First-principles data

Calculations on O-site P (PO) in monoclinic Ga2O3 (in its lowest form at each charge) with DFT-r2SCAN (remark: not checked against measurements) yield an algebraically smallest eigenvalue of Pij, the elastic dipole tensor, in the +1 charge state with EF at the valence-band edge (positive if the crystal expands) of 7.3 eV, a median eigenvalue of Pij for q = +1 and EF = Ev (positive = lattice expansion) of 20.8 eV and a largest principal value of the elastic dipole tensor in charge state +1 with the Fermi level at the VBM (positive for lattice expansion) of 22.2 eV.

Calculations on Si-site Cr (CrSi) in sinoite (Si2N2O) (in its lowest form at each charge) with DFT-r2SCAN (remark: the supercell may bias an open shell's anisotropy; not checked against measurements) yield an algebraically smallest eigenvalue of Pij, the elastic dipole tensor, in the -2 charge state with EF at the valence-band edge (positive if the crystal expands) of 9.7 eV, a median eigenvalue of Pij for q = -2 and EF = Ev (positive = lattice expansion) of 12.2 eV and a largest principal value of the elastic dipole tensor in charge state -2 with the Fermi level at the VBM (positive for lattice expansion) of 20.9 eV.